DFT results

r2SCAN+rVV10 predicts that a 5-atom Ni cluster on Pt(111) (lowest heaped or upright form) has a shortest Ni-Ni distance within the cluster of 2.32 Å, a shortest distance to a surface Pt atom of 2.44 Å, a net Bader charge on the cluster of 1.38 e, a net Hirshfeld spin moment on the cluster of 5.8 μB and an adhesion energy against the free cluster frozen in this shape (positive if bound) of 11.15 eV.